otherwise Br-covered Si(001)-2×1, reaction Si2H6(g) → Si2H5* + H* (dissociative adsorption) at the two atoms of one dimer (bare Si and bare Si), 2.36 nm² cell / transition-state theory on HSE06-D3(BJ)//r²SCAN+rVV10 with a ωB97M-V cluster correction (remark: r2SCAN+rVV10 missed its lab check on barriers) / log10 k (s⁻¹) for barrier crossing from the adsorbed state, 800 °C: 11.1 / log10 k (s⁻¹) for barrier crossing from the adsorbed state, 1000 °C: 11.3
Gd,Ge-codoped polar orthorhombic (Pca2_1) ZrO₂ with Gd on 6.25% and Ge on 3.12% of the cation sites and compensating vacancies on 1.56% of the O sites, stress-free, Zr₂₉Gd₂GeO₆₃ SQS supercell, one configuration / PBEsol (remark: not checked against measurements) / K_VRH: 191 GPa / modulus of rigidity (Hill average): 82 GPa
CO on S's site in free-standing monolayer 2H-MoS2 / r²SCAN+rVV10 + SOC (remark: such values missed their lab check) / ε(+/0) − Ev: -0.25 eV / Ec − ε(+/0): 1.98 eV / ε(+1/0) vs. vacuum: -6.38 eV / ε(0/-) − Ev: 1.16 eV / Ec − ε(0/-): 0.57 eV / ε(0/-1) vs. vacuum: -4.97 eV
isolated Co atom on a single WSe₂ layer / transition-state theory on PBEsol with r²SCAN+rVV10's prefactor (remark: the same calculation in r2SCAN+rVV10 missed its lab check on barriers; assumes that the spin changes freely along the path) / adatom hop rate per path along the easy diffusion direction at 25 °C: 7.4e-11 s⁻¹ / adatom hop rate per path along the easy diffusion direction at 100 °C: 4.1e-06 s⁻¹ / adatom hop rate per path along the easy diffusion direction at 250 °C: 1.0 s⁻¹ / adatom hop rate per path along the easy diffusion direction at 400 °C: 1000 s⁻¹
amorphous InGaZnO_x (In/Ga/Zn molar ratio 3/1/2), O atom (bonded to 3 In and 1 Zn; 3.17 Å from the defect) at an O vacancy (charge 0; the missing O was bonded to 2 In and 1 Ga; nearest metals In at 1.7 Å, In at 2.3 Å, Ga at 2.4 Å, Ga at 3.1 Å and Zn at 3.5 Å) / LAK on r²SCAN geometries (remark: such values missed their lab check; a learned potential made the glass; it may ionize in a larger cell) / NQCC C_Q for ¹⁷O: 3.08 MHz
Sc-doped wurtzite GaN with Sc on 33.3% of cation sites, (0001) film, εxx = εyy = +2%, single SQS cell (Ga₃₂Sc₁₆N₄₈), lowest unconstrained switching pathway found, 48 f.u. switched / r2SCAN (remark: not checked against measurements) / ferroelectric switching energy barrier: 73.3 meV per formula unit
monoclinic HfO₂, space group P21/c, doped with magnesium (6.25% of cation sites) and containing 3.12% compensating oxygen vacancies, polar-phase (001) in-plane lattice, ε∥ = +2%, this phase in its lowest-energy epitaxial orientation, single quasirandom Hf₃₀Mg₂O₆₂ supercell / r2SCAN (remark: not checked against measurements) / calculated bandgap (counting any defect levels): 4.2 eV
amorphous InGaZnO_x (In/Ga/Zn molar ratio 2/2/1), In atom (with a share of the trapped electrons; neighbours O at 2.14, 2.19, 2.25 and 2.64 Å; nearest metal Zn at 2.62 Å; 3.21 Å from the defect) at interstitial H (charge -1; as a hydroxyl; nearest metals In at 2.6 Å, In at 2.8 Å, In at 2.9 Å, Ga at 3.0 Å and In at 3.1 Å) / LAK ΔSCF on r²SCAN geometries (remark: not checked against measurements; a learned potential made the glass; the structure isn't a minimum in HSE06; metals trap two of the electrons, and in HSE06 such forms are almost never as stable as charge +1; includes a lasting rearrangement of the glass; without the cell's charged background, about 0.2 eV higher per unit of positive charge) / indium 3d core-level binding energy minus its mean value in the film without defects: -0.26 eV
amorphous InGaZnO_x (In/Ga/Zn molar ratio 2/1/1), O atom (bonded to 2 In, 1 Ga and 1 Zn at 1.85 to 2.33 Å), sample 2, generated by quenching, no defect introduced / r2SCAN (remark: such values missed their lab check; a learned potential made the glass) / NQCC C_Q for ¹⁷O: -2.62 MHz / quadrupolar asymmetry: 0.69
gas-phase dissociative electron attachment e⁻ + SiMe3(SH) → SiMe3 + SH⁻ / B2GP-PLYP-D3(BJ)//ωB97X-D3(BJ) (remark: not checked against measurements) / thermochemical onset at 0 K: 1.80 eV
Si₂H₆* + Cl* → SiH₃SiH₂* + HCl* on the Si-terminated TiSi(210) surface (b < c < a) / rev-vdW-DF2 (remark: not checked against measurements; an adsorbate has partly split) / reaction energy E_rxn, non-interacting separate adsorbates: 0.94 eV
bare TiN(100) slab, reaction W(CO)6 → W(CO)5* + CO*, cell footprint 1.16 nm² / optB88-vdW//r²SCAN+rVV10 (remark: not checked against measurements) / ΔE, separated reactants → adsorbed products: -1.41 eV
hcp Ti(0001) interlayer of 7 atomic planes between fcc Cu(111) leads, bottom/middle/top, surface cell ratio 4:3:4, ε_max = 0.4%, in-plane rotation of close-packed rows between adjacent crystals 30° (lower interface), 30° (upper interface), twin-related leads / PBEsol (remark: the same calculation in r2SCAN missed its lab check; an idealized interface) / work of adhesion between the titanium and the upper copper: 3.66 J m⁻²
t-Hf₀.₅Zr₀.₅O₂ (101) slab in vacuum (P42/nmc, 5 cation layers), indexed using lattice parameters 3.6, 3.6 and 5.2 Å, alternating planes of hafnium and zirconium, uptake of 2 H₂O per 45 Å² cell on each face / r²SCAN+rVV10 (remark: not checked against measurements; it may have no barrier to the lower form; only metastable) / absolute in-plane polar displacement of the cations with respect to the anions at mid-film: 0.021 Å / abs. OOP polar displacement, cations vs. anions, film center: 0.001 Å
an adlayer of atomic N on Si-terminated CoSi2(111), 1.12 nm² cell / RPBE//rev-vdW-DF2 (remark: not checked against measurements; the surface itself rearranges; at best metastable in rev-vdW-DF2; lies above a mixture of thinner and denser layers in rev-vdW-DF2) / average formation energy per adsorbed species at 5.4 per square nanometre, relative to N₂ in the gas phase: 0.43 eV
β-Si₃N₄(0001) substrate with reactive-site densities of 6.0 NH₂/nm² and 6.0 NH/nm², reaction N-H* + Hf(NEt2)4 → N-Hf(NEt2)3* + HNEt2 (first ligand exchange), cell cross-section 1.50 nm² parallel to the surface / HSE06-D3(BJ)//r²SCAN+rVV10 (remark: r2SCAN+rVV10 missed its lab check on barriers; includes a rearrangement after desorption) / overall reaction barrier, maximum energy rise from any state to a subsequent state, including product desorption: 1.19 eV
surface reaction CH₃C(CH)CH₃_ads → CH₃C(C)CH₃_ads + H_ads on single-crystal Rh(111) / harmonic transition-state theory on r²SCAN+rVV10//rev-vdW-DF2 (remark: the same calculation in rev-vdW-DF2 missed its lab check on barriers; the slab's lower magnetic state isn't used) / 200 °C forward rate constant, log10(k/s⁻¹): 12.6 / 300 °C forward rate constant, log10(k/s⁻¹): 12.7 / 400 °C forward rate constant, log10(k/s⁻¹): 12.8 / log10(k_rev/s⁻¹) at 300 °C, per site at unit coverages: 7.2
AlH₂(N(CH₃)₃)/Co(0001) / RPBE//rev-vdW-DF2 (remark: the same calculation in rev-vdW-DF2 missed its lab check) / E_form using solid Al and CH₄, NH₃ and H₂ gases as references: 1.94 eV
Ti_Mo defect 0.6 Å beneath the Si-terminated (110) surface of Mo₃Si / RPBE on rescaled rev-vdW-DF2 geometries (remark: the same calculation in rev-vdW-DF2 missed its lab check on pure metals) / substitution energy of Ti for Mo relative to bulk Ti and bulk Mo: -1.02 eV / segregation energy ΔE_seg referenced to a like site 4.1 Å beneath the surface (negative values favour this site): -0.27 eV
211 MAX phase vanadium aluminum carbide, r2SCAN-relaxed structure / PBEsol / a-axis ρ₀λ figure of merit in the constant-mean-free-path approximation: 9.16 ×10⁻¹⁶ Ω m² / resistivity–mean free path product for transport along c, constant-λ approximation: 31.0 ×10⁻¹⁶ Ω m² / ρλ (constant λ, from direction-averaged σ): 12.0 ×10⁻¹⁶ Ω m²
the gas-phase dissociative ionization e⁻ + Mo(CO)5(PF3) → Mo(CO)5⁺ + PF3 + 2 e⁻ / PBE0-D3(BJ)//ωB97X-D3(BJ) (remark: not checked against measurements) / thermochemical onset at 0 K: 9.95 eV
pseudomorphic Pt/Al(111) / PBEsol (remark: the same calculation in r2SCAN+rVV10 missed its lab check on wetting) / incremental formation energy per atom of layer 1 vs. unstrained bulk metal (negative values indicate wetting): -0.81 eV / energy cost per atom of growing monolayer 2 from strain-free bulk metal: 0.25 eV / energy cost per atom of growing monolayer 3 from strain-free bulk metal: 0.17 eV / excess surface energy of the monolayer-covered substrate over the bare substrate, bulk-metal reference: -1.87 J m⁻² / energy change per atom on swapping the first monolayer with the substrate's outermost layer: -0.59 eV
O-doped Σ7 (321)[1̄11] symmetric tilt grain boundary in fcc Cu, replacing the most tightly squeezed copper atom, one solute atom for every 0.96 nm² / r2SCAN (remark: this method missed its lab check) / segregation energy relative to an interstitial site in bulk Cu (negative = favorable segregation): -0.79 eV
substitutional chlorine impurity (Cl_O) in an amorphous oxide of In and Ga in the atomic ratio 1:1, site: O, original coordination: 3 Ga (1.85, 1.88, 2.04 Å), Fermi level: CBM, reference states: ½Cl₂ and ½O₂ / HSE06 (relaxed in HSE06) (remark: a learned potential made the glass; not checked against measurements; one site in one model) / defect formation energy, q = +1: 2.23 eV